Simulation summary

| formula | space group | system | functional | remark | rigid work of separation (both faces together, unrelaxed) [J/m²] | peak traction (in rigid separation, estimated at r2SCAN's peak opening) [GPa] |
|---|---|---|---|---|---|---|
| Al$_{2}$O$_{3}$ | R-3c | cleavage on the (10-14) plane, corundum-type structure, a cut that shares one atomic plane's atoms between the two sides, with O outermost on both sides | r²SCAN+rVV10 on r²SCAN geometries | not checked against measurements; this cut was chosen for its relaxed work, and a flat one may break fewer bonds | 7.27 | 47.6 |